Computed values

With r²SCAN, we obtain for a rhombohedral GaSiCN(11$\bar{2}$0) slab [R3m] an E$_{vac}$ − E$_{VBM}$ of 5.37 eV.